Computed values

GW (G0W0@PBE) gives wurtzite zinc oxide [P6$_{3}$mc] (+1.8% shear, axes [0001] and [11-20]) a calculated band gap of 1.61 eV. Experiment gives unstrained ZnO (P63mc) a band gap of 3.37 eV (300 K).